DFT results

r2SCAN+rVV10 gives triclinic C₁₇H₂₀F₂N₄O₃S (#1) a B0 of 15 GPa.